DFT results

crystal; system; method; shortest bond length Cu-Cu [Å]; longest bond length Cu-Cu [Å]; bond length Cu-N (to the adsorbate) [Å]
bare Cu(111); "surface Cu atom (bonded to 9 Cu, and to N of the adsorbate; 0.2 Å above the adsorbate-free surface's top heavy atom; one of 2 alike) beside intact adsorbed SiMe2(NMe2)2, coverage 1.14 per nm²"; r2SCAN+rVV10; 2.54; 2.64; 2.32